Calculated properties

InAl2AsPSb [C2, #5]
functional: TPSS
remark: doubtful: it includes the strain energy of another functional's geometry
energy relative to the composition-weighted average of InAl2P2Sb and InAl2As2Sb in their Imm2 forms: 0.349 meV per atom